1. loss of one CH2C(CH)CH2 ligand from Ru(CH2C(CH)CH2)(CO)3* to form Ru(CO)3* and CH2C(CH)CH2* on aluminum-terminated RuAl(100): harmonic transition-state theory on optB88-vdW//rev-vdW-DF2 (remark: the same calculation in rev-vdW-DF2 missed its lab check on barriers) log10 of the forward rate constant in s⁻¹ (200 °C) 9.3, log10 of the forward rate constant in s⁻¹ (300 °C) 10.0, log10 of the forward rate constant in s⁻¹ (400 °C) 10.5, log10 of the backward rate constant in s⁻¹ (300 °C, per site at unit coverages) 2.3
2. reaction SiN(CH3)2* → N(CH3)2* + Si* on Si-terminated IrSi(011) (axes b < a < c): harmonic transition-state theory on RPBE//rev-vdW-DF2 log10 of the forward rate constant in s⁻¹ (200 °C) 12.1, log10 of the forward rate constant in s⁻¹ (300 °C) 12.3, log10 of the forward rate constant in s⁻¹ (400 °C) 12.5, log10 of the backward rate constant in s⁻¹ (300 °C, per site at unit coverages) 9.2
3. surface reaction PF2O_ads → PFO_ads + F_ads on single-crystal Mo(110): harmonic transition-state theory on optB88-vdW//rev-vdW-DF2 (remark: the same calculation in rev-vdW-DF2 missed its lab check on barriers) log10 of the forward rate constant in s⁻¹ (200 °C) 8.7, log10 of the forward rate constant in s⁻¹ (300 °C) 9.5, log10 of the forward rate constant in s⁻¹ (400 °C) 10.1, log10 of the backward rate constant in s⁻¹ (300 °C, per site at unit coverages) 3.4
4. reaction Si2* → 2 Si* on Ni/Si-terminated NiSi(111): harmonic transition-state theory on r²SCAN+rVV10//rev-vdW-DF2 (remark: the same calculation in rev-vdW-DF2 missed its lab check on barriers; an adsorbate's atoms are at most weakly bonded to each other; the barrier may be far too high, as the path may not begin at the reactant's lowest pose) log10 of the forward rate constant in s⁻¹ (200 °C) 4.8, log10 of the forward rate constant in s⁻¹ (300 °C) 6.1, log10 of the forward rate constant in s⁻¹ (400 °C) 7.1
5. SiIN(CH3)2* decomposition to SiN(CH3)2* + I* on the Si termination of C49-TiSi2(021) in the a < c < b cell setting: harmonic transition-state theory on r²SCAN+rVV10//rev-vdW-DF2 (remark: the same calculation in rev-vdW-DF2 missed its lab check on barriers) log10 of the forward rate constant in s⁻¹ (200 °C) 11.0, log10 of the forward rate constant in s⁻¹ (300 °C) 11.6, log10 of the forward rate constant in s⁻¹ (400 °C) 12.0, log10 of the backward rate constant in s⁻¹ (300 °C, per site at unit coverages) 3.8
6. the reaction Si2H6* + Br* → SiH3SiH2* + HBr* on Si-terminated tetragonal MoSi2(112): harmonic transition-state theory on RPBE//rev-vdW-DF2 (remark: a lower path, on which other bonds change too, may exist) log10 of the forward rate constant in s⁻¹ (200 °C, per site at unit coverages) -2.3, log10 of the forward rate constant in s⁻¹ (300 °C, per site at unit coverages) 0.3, log10 of the forward rate constant in s⁻¹ (400 °C, per site at unit coverages) 2.0, log10 of the backward rate constant in s⁻¹ (300 °C, per site at unit coverages) 5.5
7. surface reaction CH3CC_ads → CH2CC_ads + H_ads on single-crystal Ru(10-11): harmonic transition-state theory on RPBE//rev-vdW-DF2 log10 of the forward rate constant in s⁻¹ (200 °C) 4.6, log10 of the forward rate constant in s⁻¹ (300 °C) 6.0, log10 of the forward rate constant in s⁻¹ (400 °C) 6.9, log10 of the backward rate constant in s⁻¹ (300 °C, per site at unit coverages) 7.3
8. the reaction CH2NH2* → CH2NH* + H* on Ir(111): harmonic transition-state theory on RPBE//rev-vdW-DF2 log10 of the forward rate constant in s⁻¹ (200 °C) 1.2, log10 of the forward rate constant in s⁻¹ (300 °C) 3.3, log10 of the forward rate constant in s⁻¹ (400 °C) 4.7, log10 of the backward rate constant in s⁻¹ (300 °C, per site at unit coverages) 4.5
9. reaction Ti(CH3)Cl3* + H* → TiCl3* + CH4* on the N/Ti-terminated TiN(100) surface: harmonic transition-state theory on optB88-vdW//rev-vdW-DF2 (remark: the same calculation in rev-vdW-DF2 missed its lab check on barriers) log10 of the forward rate constant in s⁻¹ (200 °C, per site at unit coverages) 7.1, log10 of the forward rate constant in s⁻¹ (300 °C, per site at unit coverages) 8.2, log10 of the forward rate constant in s⁻¹ (400 °C, per site at unit coverages) 8.9, log10 of the backward rate constant in s⁻¹ (300 °C, per site at unit coverages) 6.7
10. surface reaction BN(ads) → B(ads) + N(ads) on Al/Sc-terminated Al3Sc(111): harmonic transition-state theory on RPBE//rev-vdW-DF2 (remark: the surface itself rearranges) log10 of the forward rate constant in s⁻¹ (200 °C) 0.8, log10 of the forward rate constant in s⁻¹ (300 °C) 2.9, log10 of the forward rate constant in s⁻¹ (400 °C) 4.4
11. elementary step TiH(CH3)Cl2* + H* ⟶ Ti(CH3)Cl2* + H2* on Al-terminated γ-phase TiAl(110): harmonic transition-state theory on r²SCAN+rVV10//rev-vdW-DF2 (remark: the same calculation in rev-vdW-DF2 missed its lab check on barriers; the saddle is only one stage's, and another may be higher; DFT didn't follow the whole path; the slab's lower magnetic state isn't used) log10 of the forward rate constant in s⁻¹ (200 °C, per site at unit coverages) -3.4, log10 of the forward rate constant in s⁻¹ (300 °C, per site at unit coverages) -0.4, log10 of the forward rate constant in s⁻¹ (400 °C, per site at unit coverages) 1.7
12. surface reaction CH2NCH2_ads → CH2NCH_ads + H_ads on single-crystal Cu(111): harmonic transition-state theory on r²SCAN+rVV10//rev-vdW-DF2 (remark: the same calculation in rev-vdW-DF2 missed its lab check on barriers) log10 of the forward rate constant in s⁻¹ (200 °C) 1.2, log10 of the forward rate constant in s⁻¹ (300 °C) 3.4, log10 of the forward rate constant in s⁻¹ (400 °C) 4.9, log10 of the backward rate constant in s⁻¹ (300 °C, per site at unit coverages) 7.6
13. the reaction CH3F* → CH3* + F* on Al/Co-terminated CoAl(110): harmonic transition-state theory on RPBE//rev-vdW-DF2 log10 of the forward rate constant in s⁻¹ (200 °C) 5.3, log10 of the forward rate constant in s⁻¹ (300 °C) 6.7, log10 of the forward rate constant in s⁻¹ (400 °C) 7.7, log10 of the backward rate constant in s⁻¹ (300 °C, per site at unit coverages) -2.4, log10 of the reaction probability per collision from the gas (300 °C) -8.6
14. the reaction CH3C* → CH3* + C* on Mo/N-terminated β-Mo2N(001): harmonic transition-state theory on r²SCAN+rVV10//rev-vdW-DF2 (remark: the same calculation in rev-vdW-DF2 missed its lab check on barriers) log10 of the forward rate constant in s⁻¹ (200 °C) 5.6, log10 of the forward rate constant in s⁻¹ (300 °C) 7.1, log10 of the forward rate constant in s⁻¹ (400 °C) 8.1, log10 of the backward rate constant in s⁻¹ (300 °C, per site at unit coverages) 4.3
15. the reaction Co(Me-amd)2* + H* → Co(Me-amd)* + HMe-amd* on Co/Si-terminated CoSi(100), HMe-amd: N,N'-dimethylacetamidine, Me-amd: N,N'-dimethylacetamidinate: harmonic transition-state theory on optB88-vdW//rev-vdW-DF2 (remark: the same calculation in rev-vdW-DF2 missed its lab check on barriers; the barrier may be too low, as DFT didn't follow the whole path; the barrier may be far too high, as the path may not begin at the reactant's lowest pose) log10 of the forward rate constant in s⁻¹ (200 °C, per site at unit coverages) -1.1, log10 of the forward rate constant in s⁻¹ (300 °C, per site at unit coverages) 1.4, log10 of the forward rate constant in s⁻¹ (400 °C, per site at unit coverages) 3.1, log10 of the backward rate constant in s⁻¹ (300 °C, per site at unit coverages) 6.0
16. reaction Rh(cod)(Cp)* → Rh(cod)* + (Cp)* on Rh(111) precovered with 3.8 NH per nm², 1.57 nm² cell, cod: 1,5-cyclooctadiene: harmonic transition-state theory on r²SCAN+rVV10//rev-vdW-DF2 (remark: the same calculation in rev-vdW-DF2 missed its lab check on clean surfaces' barriers; only an estimate, as no saddle converged; the slab's lower magnetic state isn't used; may be too fast, as any rise to the separated fragments isn't counted) log10 of the forward rate constant in s⁻¹ (200 °C) 5.5, log10 of the forward rate constant in s⁻¹ (300 °C) 6.7, log10 of the forward rate constant in s⁻¹ (400 °C) 7.6
17. Si(CH3)2* → SiCH3* + CH3* on Al-terminated θ-CuAl2(001): harmonic transition-state theory on r²SCAN+rVV10//rev-vdW-DF2 (remark: the same calculation in rev-vdW-DF2 missed its lab check on barriers) log10 of the forward rate constant in s⁻¹ (200 °C) 2.3, log10 of the forward rate constant in s⁻¹ (300 °C) 4.1, log10 of the forward rate constant in s⁻¹ (400 °C) 5.4, log10 of the backward rate constant in s⁻¹ (300 °C, per site at unit coverages) 5.1
18. the reaction CH3CH2OH* → CH3CHOH* + H* on Ni(111): harmonic transition-state theory on r²SCAN+rVV10//rev-vdW-DF2 (remark: the same calculation in rev-vdW-DF2 missed its lab check on barriers) log10 of the forward rate constant in s⁻¹ (200 °C) 4.4, log10 of the forward rate constant in s⁻¹ (300 °C) 5.9, log10 of the forward rate constant in s⁻¹ (400 °C) 6.9, log10 of the backward rate constant in s⁻¹ (300 °C, per site at unit coverages) 6.8, log10 of the reaction probability per collision from the gas (300 °C) -3.5
19. SiBr2I(a) → SiBr2(a) + I(a) on the Si-terminated (10-12) face of NbSi2: harmonic transition-state theory on RPBE//rev-vdW-DF2 log10 of the forward rate constant in s⁻¹ (200 °C) 11.5, log10 of the forward rate constant in s⁻¹ (300 °C) 11.7, log10 of the forward rate constant in s⁻¹ (400 °C) 11.8, log10 of the backward rate constant in s⁻¹ (300 °C, per site at unit coverages) 8.4
20. the reaction Rh(PF3)2* + AlH3Cl* → RhH(PF3)2* + AlH2Cl* on Al/Rh-terminated RhAl(110): harmonic transition-state theory on rev-vdW-DF2 (remark: this method missed its lab check on barriers; only an estimate, as no saddle converged) log10 of the forward rate constant in s⁻¹ (200 °C, per site at unit coverages) -5.8, log10 of the forward rate constant in s⁻¹ (300 °C, per site at unit coverages) -2.6, log10 of the forward rate constant in s⁻¹ (400 °C, per site at unit coverages) -0.3, log10 of the backward rate constant in s⁻¹ (300 °C, per site at unit coverages) -5.4
21. reaction Rh(CH2CHCH2)* → Rh* + CH2CHCH2* on Si-terminated MnP-type RhSi(011) (axes b < a < c): harmonic transition-state theory on r²SCAN+rVV10//rev-vdW-DF2 (remark: the same calculation in rev-vdW-DF2 missed its lab check on barriers; no saddle was found on the path) log10 of the forward rate constant in s⁻¹ (200 °C) 0.7, log10 of the forward rate constant in s⁻¹ (300 °C) 2.9, log10 of the forward rate constant in s⁻¹ (400 °C) 4.4, log10 of the backward rate constant in s⁻¹ (300 °C, per site at unit coverages) 10.5
22. decomposition of adsorbed SiCl2N(C(CH3)(NCH3))(CH3) to adsorbed SiClN(C(CH3)(NCH3))(CH3) and adsorbed Cl over Ni-terminated δ-Ni2Si(100) (indexed with b < a < c): harmonic transition-state theory on RPBE//rev-vdW-DF2 log10 of the forward rate constant in s⁻¹ (200 °C) 4.2, log10 of the forward rate constant in s⁻¹ (300 °C) 5.5, log10 of the forward rate constant in s⁻¹ (400 °C) 6.5, log10 of the backward rate constant in s⁻¹ (300 °C, per site at unit coverages) 2.3
23. the reaction cyclo[CH2CHCHCHCHCH]* → C6H6* + H* on Si-terminated TiSi(210) (axes b < c < a): harmonic transition-state theory on rev-vdW-DF2 (remark: this method missed its lab check on barriers) log10 of the forward rate constant in s⁻¹ (200 °C) 9.8, log10 of the forward rate constant in s⁻¹ (300 °C) 10.6, log10 of the forward rate constant in s⁻¹ (400 °C) 11.2, log10 of the backward rate constant in s⁻¹ (300 °C, per site at unit coverages) 4.5
24. AlCl3F(a) → AlCl3(a) + F(a) on the Al-terminated (110) face of Al3Ta: harmonic transition-state theory on r²SCAN+rVV10//rev-vdW-DF2 (remark: the same calculation in rev-vdW-DF2 missed its lab check on barriers) log10 of the forward rate constant in s⁻¹ (200 °C) 8.8, log10 of the forward rate constant in s⁻¹ (300 °C) 9.5, log10 of the forward rate constant in s⁻¹ (400 °C) 10.0, log10 of the backward rate constant in s⁻¹ (300 °C, per site at unit coverages) 10.5
25. bimolecular surface step from Al(N(CH3)2)2* + TiCl4* to Al(N(CH3)2)2Cl* + TiCl3* on Al3Ti(110) terminated by Al atoms: harmonic transition-state theory on rev-vdW-DF2 (remark: this method missed its lab check on barriers) log10 of the forward rate constant in s⁻¹ (200 °C, per site at unit coverages) 5.2, log10 of the forward rate constant in s⁻¹ (300 °C, per site at unit coverages) 6.5, log10 of the forward rate constant in s⁻¹ (400 °C, per site at unit coverages) 7.4, log10 of the backward rate constant in s⁻¹ (300 °C, per site at unit coverages) 7.2
26. reaction Ru(cyclo[CCHCHCHCH])* → Ru* + cyclo[CCHCHCHCH]* on Ru/Si-terminated CsCl-type RuSi(110): harmonic transition-state theory on optB88-vdW//rev-vdW-DF2 (remark: the same calculation in rev-vdW-DF2 missed its lab check on barriers; no saddle, and the path may rise further) log10 of the forward rate constant in s⁻¹ (200 °C) -3.2, log10 of the forward rate constant in s⁻¹ (300 °C) -0.3, log10 of the forward rate constant in s⁻¹ (400 °C) 1.8, log10 of the backward rate constant in s⁻¹ (300 °C, per site at unit coverages) 9.0
27. the reaction CNH2* → NH2* + C* on Si-terminated tetragonal WSi2(112): harmonic transition-state theory on rev-vdW-DF2 (remark: this method missed its lab check on barriers; the surface itself rearranges) log10 of the forward rate constant in s⁻¹ (200 °C) 3.0, log10 of the forward rate constant in s⁻¹ (300 °C) 4.6, log10 of the forward rate constant in s⁻¹ (400 °C) 5.8, log10 of the backward rate constant in s⁻¹ (300 °C, per site at unit coverages) -0.6
28. Co(0001)-mediated cleavage BHN(C(CH3)(NCH(CH3)2))(CH(CH3)2)_ads → iPr-amd_ads + BH_ads, iPr-amd: N,N'-diisopropylacetamidinate: harmonic transition-state theory on r²SCAN+rVV10//rev-vdW-DF2 (remark: the same calculation in rev-vdW-DF2 missed its lab check on barriers; its magnetic state may differ from rev-vdW-DF2's) log10 of the forward rate constant in s⁻¹ (200 °C) 0.8, log10 of the forward rate constant in s⁻¹ (300 °C) 2.9, log10 of the forward rate constant in s⁻¹ (400 °C) 4.4
29. step MoCl2* + H* → MoCl* + HCl* on Mo5Si3(110) with Si termination: harmonic transition-state theory on RPBE//rev-vdW-DF2 (remark: only an estimate, as no saddle converged) log10 of the forward rate constant in s⁻¹ (200 °C, per site at unit coverages) -1.0, log10 of the forward rate constant in s⁻¹ (300 °C, per site at unit coverages) 2.0, log10 of the forward rate constant in s⁻¹ (400 °C, per site at unit coverages) 4.1, log10 of the backward rate constant in s⁻¹ (300 °C, per site at unit coverages) 12.1
30. decomposition of adsorbed CHCCH to adsorbed CHCC and adsorbed H on the nitrogen-terminated (10-11) face of ε-TaN: harmonic transition-state theory on optB88-vdW//rev-vdW-DF2 (remark: the same calculation in rev-vdW-DF2 missed its lab check on barriers) log10 of the forward rate constant in s⁻¹ (200 °C) 6.9, log10 of the forward rate constant in s⁻¹ (300 °C) 8.1, log10 of the forward rate constant in s⁻¹ (400 °C) 9.0, log10 of the backward rate constant in s⁻¹ (300 °C, per site at unit coverages) 3.5